[WC] MgLaCuAsP (Cm) (remark: doubtful: it includes the strain energy of another functional's geometry): alloy formation enthalpy from the P3m1 parent compounds MgLaCuP2 and MgLaCuAs2 = 5.239 meV per atom